Calculated properties

Compound	Case	Method	Remark	Result
a-InGaZnO$_4$ (cooling rate 270 K/ps)	In atom (with a share of the trapped electrons; neighbours O at 2.04, 2.05, 2.23, 2.35 and 2.49 Å; nearest metal Ga at 3.00 Å; 2.1 Å from the defect) at an O vacancy (charge 0; the missing O was bonded to 2 In and 2 Zn; nearest metals Zn at 1.7 Å, In at 1.9 Å, In at 2.1 Å, Zn at 2.6 Å and Zn at 3.2 Å)	r²SCAN	such values missed their lab check, which had only other elements; a learned potential made the glass	¹¹⁵In C_Q -342 MHz; EFG tensor asymmetry 0.49
amorphous In2O3	In atom (bonded to 4 O; to 5 O without the defect; 3.70 Å from the defect) at an O vacancy (charge 0; the missing O was bonded to 4 In; nearest metals In at 1.8 Å, In at 2.0 Å, In at 2.6 Å, In at 3.0 Å and In at 3.7 Å)	HSE06 on r2SCAN geometries	such values missed their lab check, which had only other elements; a learned potential made the glass; it may ionize in a larger cell	¹¹⁵In C_Q 218 MHz
a-In-Zn-O (cation ratio In:Zn = 5:1)	In atom (bonded to 6 O; 3.00 Å from the defect) at interstitial H (charge +1; as a hydroxyl; nearest metals In at 2.5 Å, In at 2.6 Å, In at 2.7 Å, In at 2.9 Å and In at 3.0 Å)	r²SCAN	such values missed their lab check, which had only other elements; a learned potential made the glass	¹¹⁵In C_Q 166 MHz; EFG tensor asymmetry 0.67
amorphous In-Ga-Zn oxide (In:Ga:Zn = 2:1:1)	In atom (bonded to 6 O at 2.09 to 2.58 Å), defect-free, quenched sample 7	r2SCAN with semicore states	such values missed their lab check, which had only other elements; a learned potential made the glass	¹¹⁵In C_Q 156 MHz
amorphous multicomponent oxide with In, Ga and Zn cations in a mole ratio of 4:2:3	In atom (bonded to 5 O and 1 H; to 6 O without the defect; 2.02 Å from the defect) at an O vacancy holding one H (charge -1; as H on metal; the missing O was bonded to 2 In and 2 Zn; nearest metals In at 2.1 Å, Zn at 2.2 Å, Zn at 2.3 Å, In at 2.4 Å and In at 2.8 Å)	HSE06 on r2SCAN geometries	such values missed their lab check, which had only other elements; a learned potential made the glass; it may ionize in a larger cell; metals trap two of the electrons, and in HSE06 such forms are almost never as stable as charge +1	¹¹⁵In C_Q 190 MHz
a-In-Zn-O (cation ratio In:Zn = 1:1)	In atom (bonded to 6 O at 2.10 to 2.43 Å), non-defective cell, melt-quench realization 4	r2SCAN with semicore states	such values missed their lab check, which had only other elements; a learned potential made the glass	¹¹⁵In C_Q -181 MHz
amorphous multicomponent oxide with In, Ga and Zn cations in a mole ratio of 3:1:1	In atom (bonded to 6 O at 2.11 to 2.33 Å), non-defective cell, melt-quench realization 1	r2SCAN with semicore states	such values missed their lab check, which had only other elements; a learned potential made the glass	¹¹⁵In C_Q -215 MHz
amorphous In-Ga oxide (In:Ga = 2:1)	In atom (bonded to 6 O; 3.63 Å from the defect) at an O vacancy holding one H (charge -1; as H on metal; the missing O was bonded to 3 In and 1 Ga; nearest metals In at 1.7 Å, Ga at 2.2 Å, In at 2.2 Å, Ga at 2.5 Å and Ga at 3.5 Å)	r²SCAN	such values missed their lab check, which had only other elements; a learned potential made the glass; metals trap two of the electrons, and in HSE06 such forms are almost never as stable as charge +1; the sign means little, as η is near 1	¹¹⁵In C_Q -77 MHz; EFG tensor asymmetry 0.98